Computed values

the aqueous species PbF(H2O)3⁺ (seesaw geometry, singlet state) was studied in B3LYP-D4/C-PCM with 12 explicit outer waters, where its mean bond length ⟨Pb–F⟩ equals 2.290 Å, its d_avg(Pb–OH₂) equals 2.581 Å, its number of H-bonds donated to outer-shell waters equals 6 and its number of hydrogen bonds accepted from outer-sphere water molecules equals 5.